compound, symmetry, functional, formation energy [eV per atom]
K8Sr8PbSn7HCl38F, P1, r2SCAN+rVV10, -2.1
AsPS3, P21/c, r2SCAN+rVV10, -0.2